Simulation summary

Sr3Ga4Ge4 (C2/m); r2SCAN meta-GGA; formation energy: -0.49 eV per atom
LaMgAuGa2 (Imm2); r2SCAN meta-GGA; formation energy: -0.70 eV per atom
Na2RhH2F8 (C2/m); r2SCAN meta-GGA; formation energy: -2.17 eV per atom
NiScGaO4 (Imma); r2SCAN+U; formation energy: -2.53 eV per atom
Rb2AgCaCl5 (Cmc21); r2SCAN+rVV10; formation energy: -2.12 eV per atom
Zr2Ni3CuGa2 (P3m1); r2SCAN meta-GGA; formation energy: -0.55 eV per atom
Y2Sc2C3 (C2/m); r2SCAN meta-GGA; formation energy: -0.48 eV per atom
CaIrIn2 (Pnma); r2SCAN meta-GGA; formation energy: -0.56 eV per atom
AgPd2Te2 (C2/m); r2SCAN meta-GGA; formation energy: -0.19 eV per atom
Ag2Sn3Se4 (C2/m); r2SCAN+rVV10; formation energy: -0.30 eV per atom
SrAuAl (P-6m2); r2SCAN meta-GGA; formation energy: -0.63 eV per atom
Au5Ga2Bi2 (P-1); r2SCAN meta-GGA; formation energy: -0.03 eV per atom
LaY5S6 (C2/m); r2SCAN meta-GGA; formation energy: -2.28 eV per atom
C6H10S2 (P2_1/c); r2SCAN+rVV10; formation energy: -0.02 eV per atom
CsCrTe2 (R3m); r2SCAN+rVV10; formation energy: -0.80 eV per atom
Nb6CrGa (Pm-3); r2SCAN meta-GGA; formation energy: -0.11 eV per atom